Calculated properties

At the r2SCAN ΔSCF level, an O atom (of a hydroxyl; neighbours In at 2.17 Å (which has 6 O), In at 2.18 Å (6 O), In at 2.37 Å (4 O); H at 0.990 Å; 0.99 Å from the defect) at interstitial H (charge -1; as a hydroxyl; nearest metals Zn at 2.2 Å, In at 2.6 Å, Ga at 2.6 Å, In at 2.7 Å and In at 2.8 Å) in amorphous InGaZnO4 (cooled at 3 K/ps) (remark: a learned potential made the glass; metals trap two of the electrons, and in HSE06 such forms are almost never as stable as charge +1; includes a lasting rearrangement of the glass; without the cell's charged background, about 0.2 eV higher per unit of positive charge) shows a ΔEB(O 1s) with respect to the pristine-film O average of 1.20 eV.